Computed values

Task: estimate the DFT (PBEsol) result for CdCaC$_{2}$O$_{6}$ (R$\bar{3}$).
Answer: volume 12 Å³ per atom

Task: estimate the PET-OMAD-S (machine-learned potential) result for Ga$_{3}$AlLi$_{4}$C$_{4}$ (P$\bar{4}$3m).
Answer: volume 10 Å³ per atom